Calculated properties

* Pbcn Hf0.5Zr0.5O2 (100) slab in vacuum (4 cation layers), indexed on a 4.9 × 5.7 × 5.2 Å cell, Hf and Zr in alternate planes, bare: one-shot HSE06 on r2SCAN+rVV10 orbitals and geometries (remark: not checked against measurements; it may have no barrier to the lower form; only metastable) surface energy (mean of both faces) 1.88 J/m2, energy relative to the bulk monoclinic (P21/c) phase 954.4 meV per cation
* polar o-phase (Pca21) HfO2 (001) film with 6 layers of metal ions and vacuum on both sides, polar axis c, 1×2 cell, with 1 × (O²⁻ added on the positive face and O²⁻ taken off on the negative face) per 52 Å² cell: PBEsol on r2SCAN+rVV10 geometries (remark: not checked against measurements; it may have no barrier to the lower form; only metastable) surface energy (mean of both faces) 1.93 J/m2, energy relative to the bulk monoclinic (P21/c) phase 585.7 meV per cation, vacuum level at the polarization's positive face minus that at its negative face -0.48 eV
* polar o-phase (Pca21) ZrO2 (010) film with 2 layers of metal ions and vacuum on both sides, polar axis c, bare: LDA on r2SCAN+rVV10 geometries (remark: not checked against measurements; it may have no barrier to the lower form; only metastable) surface energy (mean of both faces) 1.77 J/m2, energy relative to the bulk monoclinic (P21/c) phase 1519.1 meV per cation